Computed values

C1 Si1 (space group No. 216), Si-site V at the (111) ISF, charge +1 by r²SCAN (VASP) => Bader charge on V at the site closest to the fault plane 1.7 e, d_min(V–C) at the site closest to the fault plane 1.916 Å, off-center displacement of V at the site closest to the fault plane 0.03 Å, Bader charge of V far from the fault 1.7 e, shortest V–C bond length far from the fault 1.921 Å, distance of the V atom from its ideal site in the bulk-like region far from the fault 0.00 Å